Calculated properties

HSE06+D3(BJ) run on InGa7Te2Se6 in P3m1 (remark: doubtful: it includes the strain energy of another functional's geometry) finished: ΔE_f = -0.5 eV per atom
DFT-PBEsol run on Mg2LaTaO6 in C2/m, #12 finished: ΔE_f = -2.9 eV per atom